Simulation summary

adsorbate-free Mo (110) facet, surface Mo atom (bonded to 10 Mo, and to P and Cl of the adsorbate; 0.1 Å above the adsorbate-free surface's top heavy atom) beside reacted PCl3 (split into P (on Mo) and 3 × Cl (on Mo)), coverage 0.89 per nm² by r²SCAN on r²SCAN+rVV10 geometries (remark: other products may be lower) → ground-state Bader charge of Mo 0.30 e, final-state Bader charge of Mo, including the core-hole charge -0.15 e